ML PdSe2 contacted by Ir (111)
functional: r²SCAN+rVV10 with HSE06 band edges
remark: the sheet didn't stay whole; this method failed a lab check: a barrier's change between two contacts, against spectra
electron barrier: 1.08 eV
hole barrier: 1.16 eV

Nb (110)/orthorhombic SrZrO3 (010), fit 2
functional: r²SCAN+rVV10 with HSE06 band edges
remark: this method failed a lab check: a barrier's change between two metals on one substrate
electron barrier: 1.36 eV
hole barrier: 3.94 eV

RuP2 (010)/rhombohedral Ga2O3 (0001) stack
functional: r²SCAN+rVV10
work of separation: 0.674 J/m²
shortest distance across: 2.41 Å
interface dipole: -0.761 eV

In2GeSe (I-42d)
functional: HSE06
calculated band gap: 0.49 eV

LaAl0.5Sc0.5O3/SrHf0.25Sn0.75O3 on Ba0.5Pb0.5Zr0.5Ge0.5O3(001)
functional: a dielectric-dependent hybrid with spin–orbit coupling
remark: this method failed a lab check: barrier for electrons
electron barrier from the first layer into the second: -1.42 eV

YGe (111)/ZrSiS (001) stack
functional: r²SCAN+rVV10
work of separation: 1.13 J/m²
shortest distance across: 2.61 Å
contact potential: -1.04 eV

Au/GaP (110)
functional: r²SCAN with HSE06 band edges
remark: this method failed a lab check: a barrier's change between two contacts on one III–V crystal; this method failed a lab check: a barrier's change between two nitrides or other such compounds on Si or Ge
electron barrier: 1.46 eV
hole barrier: 0.779 eV
lab value: Au on GaP: Schottky barrier for electrons = 1.3 eV ((110) face, 300 K, n-type, atomically clean surface, C-V), Schottky barrier for holes = 0.72 eV (p-type, internal photoemission)

ZrW2 (111)/RuTe2 (111)
functional: r²SCAN+rVV10 with HSE06 band edges
remark: this method failed a lab check: a barrier's change between two metals on one substrate
electron barrier: -0.300 eV
hole barrier: 1.00 eV

Cu2ZnGeS4 (001)/ZnGeN2 (010) junction
functional: r²SCAN+rVV10 with HSE06 band edges
valence offset (film less substrate): 0.714 eV
conduction offset (film less substrate): -0.889 eV

rhombohedral CuAlO2 (01-12)/MoSe2 (0001) stack
functional: r²SCAN+rVV10
work of separation: 0.469 J/m²
shortest distance across: 3.04 Å
interface dipole: 0.00590 eV

Ta2AlC (0001)/BaO (100) stack
functional: r²SCAN+rVV10
remark: this method failed a lab check: work of separation
work of separation: 1.24 J/m²

In (101)/LuIr2 (111) stack, fit 3
functional: r²SCAN+rVV10
work of separation: 2.50 J/m²
shortest distance across: 2.66 Å
contact potential: -1.55 eV

Pm-3m ScPt3(100) on Fm-3m RbCl(100)
functional: r²SCAN+rVV10 with HSE06 band edges
remark: this method failed a lab check: a barrier's change between two metals on one substrate
electron barrier: 2.57 eV
hole barrier: 3.73 eV

Ir in Ag at 550 K
functional: r2SCAN
free energy of segregation to grain boundaries: 0.00100 eV
segregation energy at the deepest site: -0.012 eV
volume added per dissolved atom: -4.50 Å³

Sr2YO3 (Immm)
functional: r2SCAN
net magnetic moment: 0.00 μB per atom

Immm CsS(011) on F-43m CdTe(110)
functional: r²SCAN+rVV10 with HSE06 band edges
valence offset (film less substrate): 1.25 eV
conduction offset (film less substrate): 2.67 eV